Calculated properties

At the r²SCAN+rVV10 level, a surface N atom (bonded to H and 2 Si; donating an H bond to N; level with the adsorbate-free surface's top heavy atom) beside reacted acetylacetone (enol) (split into C5H7O2 (on Si) and H (on N)) on bare β-Si3N4(10-10) (coverage 0.76 per nm²) (remark: other products may be lower) shows a r(N-H) of 1.03 angstrom, a N-Si bond length (min) of 1.69 angstrom, a largest bond length d(N–Si) of 1.73 angstrom and a H···N distance as donor D in D–H···N of 1.96 angstrom.